DFT results

- OH-terminated α-cristobalite SiO2(101) bearing 4.9 single Si–OH groups per square nanometer, surface O atom (bonded to Si, and to Hf of the adsorbate; 0.3 Å below the adsorbate-free surface's top heavy atom) beside the adsorbed product of the step O-Hf(NEtMe)3* + NH3 → O-Hf(NH2)(NEtMe)2* + HNEtMe (earlier: Hf(NEtMe)4 binds at O-H and loses NEtMe as HNEtMe), at a coverage of 0.61/nm²: PBEsol ΔSCF on r2SCAN+rVV10 geometries (remark: its lab check passed, but had no case like this; the product may have lower forms) core-level O 1s binding energy (from the vacuum level of the adsorbate-free surface, calibrated to one measured line) 536.40 eV, core-level O 1s binding-energy shift (relative to the substrate's own line) -1.54 eV
- am-Al2O3 with a surface OH concentration of 7.2 per nm²: HSE06 ΔSCF on r2SCAN+rVV10 geometries (remark: one small patch, and a learned potential made the glass; the surface is metastable, as it has a lower form) core-level O 1s binding energy (interior line, about 5 Å deep, from the vacuum level, calibrated to one measured line) 535.99 eV